Calculated properties

At the DFT-LDA level, the (010) MgHgZnS$_3$ surface [Imm2] (4.0 Å film) shows an E$_{vac}$ − E$_{CBM}$ of 4.1 eV. At the rev-vdW-DF2 level, ordered GaSe$_{0.75}$S$_{0.25}$ [Cm] shows a mixing enthalpy with respect to P$\bar{6}$m2 GaSe and P$\bar{6}$m2 GaS of 5.630 meV per atom. According to PET-OMAD-S (machine-learned potential), NbW$_4$Mo [P3m1] (remark: without LO-TO splitting) has a highest Γ-point phonon frequency of 241 cm-1. According to rVV10+U, NdBr$_3$ (neodymium bromide) [Cmcm] has a largest local magnetic moment (spin contribution) of 2.883 μB. According to DFT-LDA, a nanosheet of Zr$_2$TiSn$_2$Se$_{10}$ [C2/m] (1 layer) has an E$_{vac}$ − E$_{CBM}$ of 5.6 eV. According to vdW-DF3-opt1, Ga substituting for B in Sr3B2O6 [R-3c] (1 in 8) (remark: doubtful: it includes the strain energy of another functional's geometry) has a substitutional energy of 3.3 eV. According to r²SCAN, In substituting for Zn in Cs2MnZnF6 [Fm-3m] (1 in 4) has a largest local magnetic moment (spin contribution) of 4.478 μB. At the r²SCAN level, an As atom occupying a N lattice site (site 6 of 6) in YTa$_3$N$_6$ [P2$_1$/m] (1 in 24) (remark: doubtful: the cell isn't fully relaxed) shows a substitutional energy of 4.6 eV.